Calculated properties

## fcc Al symmetric tilt Σ5 (210)/[001] GB with O solute, 0.89 nm² per solute atom
r2SCAN meta-GGA results
remark: not checked against measurements
free-surface segregation energy from an interstitial site in bulk Al (negative if bound), solute left where the cleavage finds it: -0.51 eV